K₃F₂Br (100) surface (Immm), 12.8 Å film by hybrid DFT (HSE06) -> theoretical minimum direct band gap 4.804 eV
CsNaPtAs₂ (100) surface (Cmcm), 6.8 Å film by hybrid DFT (HSE06) -> theoretical minimum direct band gap 1.196 eV
Tl₂HgSe₂ (010) surface (Pbam), 5.7 Å film by DFT (r2SCAN) -> theoretical minimum direct band gap 1.712 eV
Cs₂HgSnTe₄ (100) surface (I4̄2m), 4.5 Å film by hybrid DFT (HSE06) -> theoretical minimum direct band gap 2.252 eV
ordered Cd₀.₅Hg₀.₅Te (P3m1) by hybrid DFT (HSE06) -> theoretical minimum direct band gap 0.558 eV
ScAl₅N₆ (P31m) by HISS -> theoretical minimum direct band gap 5.949 eV
KGeF₂Cl (010) surface (P2₁/m), 8.8 Å film by HISS -> theoretical minimum direct band gap 5.234 eV
Li₂TaO₃ (C2/m) by DFT (LDA) (remark: doubtful: the gap is so narrow that the bands may be crossed or inverted) -> theoretical minimum direct band gap 0.727 eV
InSbTe2 (R-3m), (10-10) surface, 7.7 Å film by DFT-PBEsol -> theoretical minimum direct band gap 0.412 eV
InAlBP₃ (Imm2) by DFT-PBEsol -> theoretical minimum direct band gap 0.419 eV
Pb₄SnSTe₄ (010) surface (Cm), 9.1 Å film by hybrid DFT (HSE06) -> theoretical minimum direct band gap 1.341 eV
Sr2AgO2Br (R-3m) by r2SCAN+D3(BJ) -> theoretical minimum direct band gap 3.473 eV
PbAl2TiO6 (C2/c), (001) surface, 8.3 Å film by r2SCAN+rVV10 -> theoretical minimum direct band gap 2.483 eV
KAuTe₂ (P4/mbm) by DFT (LDA) -> theoretical minimum direct band gap 0.926 eV
Al₄PAsSb₂ (010) surface (Cm), 6.2 Å film by hybrid DFT (HSE06) -> theoretical minimum direct band gap 0.784 eV
Sn₂WMo₂S₁₀ (Cm) by HSE06+D3 -> theoretical minimum direct band gap 0.977 eV
La₂SnI₂ (P3̄m1) by vdW-DF3-opt2 -> theoretical minimum direct band gap 0.317 eV
Ba2Hf3O8 (C2/m) by TM -> theoretical minimum direct band gap 4.121 eV
KInO₂ (112̄0) surface (P6₃/mmc), 8.3 Å film by r2SCAN+D4 -> theoretical minimum direct band gap 2.365 eV
scheelite-type CsTcO4 (I41/a), (001) surface, 13.9 Å film by DFT (r2SCAN) -> theoretical minimum direct band gap 4.003 eV
Hf4ZrSe10 (C2/m), sheet, 2 layers by r2SCAN+D3(BJ) -> theoretical minimum direct band gap 1.288 eV
NaInSe₂ (112̄0) surface (R3̄m), 9.9 Å film by PBE0@PBE -> theoretical minimum direct band gap 2.563 eV
BaCu2Te2 (Pnma), (010) surface, 4.4 Å film by hybrid DFT (HSE06) -> theoretical minimum direct band gap 2.127 eV
ULa₂O₆ (112̄0) surface (P3̄m1), 3.9 Å film by HISS+SOC -> theoretical minimum direct band gap 4.301 eV